- Fe2 Nb1 V1 (P4/mmm): r2SCAN meta-GGA occupation n_4d per Nb atom 4.4, Nb 4d-band center vs. E_F (occupied states) -2.34 eV, occupation n_3d per V atom 3.9, V 3d-band center vs. E_F (occupied states) -2.31 eV, occupation n_3d per Fe atom 6.7, Fe 3d-band center vs. E_F (occupied states) -2.61 eV